At the SevenNet-0 (machine-learned potential) level, ordered ZrSe1.2Te0.8 (space group P3m1, No. 156) (remark: doubtful: it includes the strain energy of another functional's geometry) shows a formation energy of -1.15 eV atom⁻¹.
According to DFT-LDA, AuCoC4 (space group R-3m, No. 166) (remark: doubtful: it includes the strain energy of another functional's geometry) has a formation energy of 2.16 eV atom⁻¹.
At the BLYP level, TiYAl2O6 (space group P4/mmm) (remark: doubtful: it includes the strain energy of another functional's geometry) shows a formation energy of -2.84 eV atom⁻¹.
At the DFT-LDA level, Hg4SSe3 (space group Pm) (remark: doubtful: it includes the strain energy of another functional's geometry) shows a formation energy of -0.18 eV atom⁻¹.
At the MACE-MPA-0 (machine-learned potential) level, ordered In0.5Al0.5P0.25As0.75 (space group R3m, No. 160) shows a formation energy of -0.34 eV atom⁻¹.
According to SevenNet-l3i5+D3(BJ) (machine-learned potential), cubic perovskite AlLaO3 has a formation energy of -3.43 eV atom⁻¹. Measurements on AlLaO3 (perovskite, R-3c) find a formation enthalpy of -1801.6 kJ/mol (298 K).
At the RPBE level, Ta3ZrSi4 (space group Pm, No. 6) shows a formation energy of -0.51 eV atom⁻¹.
At the SevenNet-0 (machine-learned potential) level, CuGe2SnO5 (space group P3m1) (remark: doubtful: it includes the strain energy of another functional's geometry) shows a formation energy of -0.99 eV atom⁻¹.
At the DFT (PBEsol) level, Re2Pb (space group I4/mmm) shows a formation energy of 0.60 eV atom⁻¹.
At the DFT (PBEsol) level, La2MnAlO6 (space group P4/mmm) shows a formation energy of -3.06 eV atom⁻¹.
At the DFT (PBE) level, Au2TaNbS6 (space group Pmc21) shows a formation energy of -0.57 eV atom⁻¹.
According to optB88-vdW, LiYH2F2 (space group R3m, No. 160) has a formation energy of -2.20 eV atom⁻¹.
According to PBE+D3(BJ), ReWSe3Te (space group P3m1, No. 156) has a formation energy of -0.25 eV atom⁻¹.
At the r2SCAN meta-GGA level, MnNa6O4 (space group P63mc, No. 186) (remark: doubtful: it includes the strain energy of another functional's geometry) shows a formation energy of -1.48 eV atom⁻¹.
At the MACE-MPA-0 (machine-learned potential) level, Ni2Pt2Co2FeMn (space group P4/mmm, No. 123) shows a formation energy of -0.13 eV atom⁻¹.
At the RPBE level, HfO2 (space group Pbcn, No. 60) (remark: doubtful: it includes the strain energy of another functional's geometry) shows a formation energy of -3.24 eV atom⁻¹. As measured, HfO2 (phase not stated) has a formation enthalpy of -271 kcal/mol (298 K).
At the r2SCAN+D3(BJ) level, rock-salt GaTe (space group Fm-3m) (remark: doubtful: it includes the strain energy of another functional's geometry) shows a formation energy of -0.24 eV atom⁻¹. In the lab, GaTe (C2/m) shows a formation enthalpy of -78.8 kJ/mol (298 K, calorimetry).
At the DFT (PBEsol) level, MoZr4N5 (space group R-3m, No. 166) shows a formation energy of -1.63 eV atom⁻¹.
According to DFT-LDA, Sn2LaKO6 (space group P4/mmm, No. 123) (remark: doubtful: it includes the strain energy of another functional's geometry) has a formation energy of -2.34 eV atom⁻¹.
According to DFT (PBE), TlAgB4C4 (space group P2/m, No. 10) has a formation energy of 0.30 eV atom⁻¹.
According to optB88-vdW, PtSnS4 (space group P3m1, No. 156) (remark: doubtful: it includes the strain energy of another functional's geometry) has a formation energy of -0.46 eV atom⁻¹.
At the DFT-LDA level, ScGa3O6 (space group R3) (remark: doubtful: it includes the strain energy of another functional's geometry) shows a formation energy of -2.65 eV atom⁻¹.
At the MACE-MPA-0 (machine-learned potential) level, LiAg3Al4O8 (space group C2) shows a formation energy of -2.22 eV atom⁻¹.
According to r2SCAN+rVV10, ordered W0.25Mo0.75Se0.5Te1.5 (space group Cm, No. 8) (remark: doubtful: it includes the strain energy of another functional's geometry) has a formation energy of -0.34 eV atom⁻¹.